DFT results

Q: What does rev-vdW-DF2 give for HfS2 [R-3m] (at 0.5 GPa)?
A: The atomic volume is 22.4 Å^3/atom.

Task: estimate the SevenNet-0 (machine-learned potential) result for RbNa2P [R-3m] (remark: doubtful: it relaxed to a cell whose proportions differ from the given one's by over 8%).
Answer: atomic volume 31.7 Å^3/atom

Q: What does PET-OMat-S (machine-learned potential) give for TaTi2Mo9 [Immm]?
A: The atomic volume is 15.9 Å^3/atom.

Q: What does PET-OMAD-S (machine-learned potential) give for Li4Hf2ZnIn5 [I4/mmm]?
A: The atomic volume is 18.3 Å^3/atom.

Q: What does DFT-PBEsol give for Lu2CuAl3 [P3m1]?
A: The atomic volume is 18.8 Å^3/atom.

Q: What does r2SCAN+rVV10 give for Ge2Sb2S2Te3 [R3m]?
A: The atomic volume is 27.3 Å^3/atom.

Q: What does vdW-DF-cx give for NaRbSe [P4/nmm]?
A: The atomic volume is 33.0 Å^3/atom.

Q: What does DFT-PBEsol give for La3Y3Bi3Te2Se [Cm]?
A: The atomic volume is 30.6 Å^3/atom.

Q: What does PET-OMat-S (machine-learned potential) give for YRuGa [P-62m]?
A: The atomic volume is 18.8 Å^3/atom.

Q: What does HSE12s give for MnGaAl [P42/mmc] (remark: doubtful)?
A: The atomic volume is 19.1 Å^3/atom.

Q: What does DFT-PBEsol give for InGaSb2 [P3m1]?
A: The atomic volume is 31.5 Å^3/atom.

Q: What does DFT-HSE06 give for Ru3Zn [P-6m2]?
A: The atomic volume is 13.4 Å^3/atom.

Task: estimate the BEEF-vdW result for Hg2Pd3 [C2/m].
Answer: atomic volume 18.2 Å^3/atom

Q: What does HSEsol give for BaCaP2As2 [P-1]?
A: The atomic volume is 24.1 Å^3/atom.

Q: What does PET-OMat-S (machine-learned potential) give for TiNbMoSi5 [P4/mmm] (remark: doubtful: it relaxed to a cell whose proportions differ from the given one's by over 8%)?
A: The atomic volume is 14.7 Å^3/atom.

Task: estimate the DFT-r2SCAN result for Ba2SrSO6 [Fm-3m].
Answer: atomic volume 13.7 Å^3/atom